- BaSnS3 (Pnma, no. 62): r2SCAN+rVV10 average Bader volume per Ba atom 25.0 Å^3, average Bader volume per Sn atom 15.0 Å^3, average Bader volume per S atom 27.4 Å^3
- Ca2YS3 (Immm): r2SCAN meta-GGA average Bader volume per Ca atom 13.1 Å^3, average Bader volume per Y atom 15.4 Å^3, average Bader volume per S atom 30.4 Å^3
- BaPd12Ge6 (R-3m, no. 166): r2SCAN meta-GGA average Bader volume per Ba atom 27.2 Å^3, average Bader volume per Pd atom 18.3 Å^3, average Bader volume per Ge atom 14.0 Å^3
- CsNaPbS2 (C2/m): r2SCAN+rVV10 average Bader volume per Cs atom 41.5 Å^3, average Bader volume per Na atom 9.1 Å^3, average Bader volume per Pb atom 32.7 Å^3, average Bader volume per S atom 38.9 Å^3
- Ba10N5ClF4 (R-3m, no. 166): r2SCAN meta-GGA average Bader volume per Ba atom 27.2 Å^3, average Bader volume per N atom 20.8 Å^3, average Bader volume per Cl atom 33.0 Å^3, average Bader volume per F atom 17.1 Å^3
- K2CaZr(C2O4)4·8H2O (I-4): r2SCAN+rVV10 average Bader volume per K atom 19.5 Å^3, average Bader volume per Ca atom 11.4 Å^3, average Bader volume per Zr atom 9.8 Å^3, average Bader volume per H atom 2.1 Å^3, average Bader volume per C atom 5.4 Å^3, average Bader volume per O atom 17.2 Å^3
- Mg2Zn3Al2 (C2/m): r2SCAN meta-GGA average Bader volume per Mg atom 6.1 Å^3, average Bader volume per Zn atom 20.5 Å^3, average Bader volume per Al atom 21.8 Å^3
- BaMg2PtZn (I4mm, no. 107): r2SCAN meta-GGA average Bader volume per Ba atom 27.4 Å^3, average Bader volume per Mg atom 9.3 Å^3, average Bader volume per Pt atom 41.7 Å^3, average Bader volume per Zn atom 33.6 Å^3
- BaAgGa2 (R-3m, no. 166): r2SCAN meta-GGA average Bader volume per Ba atom 30.4 Å^3, average Bader volume per Ag atom 24.9 Å^3, average Bader volume per Ga atom 24.6 Å^3
- Sr2Cu3AgSb4 (P-4m2): r2SCAN meta-GGA average Bader volume per Sr atom 19.8 Å^3, average Bader volume per Cu atom 17.0 Å^3, average Bader volume per Ag atom 21.5 Å^3, average Bader volume per Sb atom 30.2 Å^3
- RbO3 (P21/c, no. 14): r2SCAN meta-GGA average Bader volume per Rb atom 26.1 Å^3, average Bader volume per O atom 14.8 Å^3
- Ba2Ir2Zn3Ga (Cm, no. 8): r2SCAN meta-GGA average Bader volume per Ba atom 28.1 Å^3, average Bader volume per Ir atom 26.3 Å^3, average Bader volume per Zn atom 18.5 Å^3, average Bader volume per Ga atom 19.7 Å^3
- Y2Pd3CuAl4 (P-4m2, no. 115): r2SCAN meta-GGA average Bader volume per Y atom 16.2 Å^3, average Bader volume per Pd atom 30.3 Å^3, average Bader volume per Cu atom 20.4 Å^3, average Bader volume per Al atom 9.6 Å^3
- Y2Mn2Ni15 (R-3m, no. 166): r2SCAN meta-GGA average Bader volume per Y atom 14.1 Å^3, average Bader volume per Mn atom 11.2 Å^3, average Bader volume per Ni atom 12.6 Å^3
- CsCdPdF6 (Imma, no. 74): r2SCAN meta-GGA average Bader volume per Cs atom 40.0 Å^3, average Bader volume per Cd atom 14.8 Å^3, average Bader volume per Pd atom 12.0 Å^3, average Bader volume per F atom 15.6 Å^3
- TiVMo14 (Cmmm, no. 65): r2SCAN meta-GGA average Bader volume per Ti atom 9.8 Å^3, average Bader volume per V atom 11.2 Å^3, average Bader volume per Mo atom 16.2 Å^3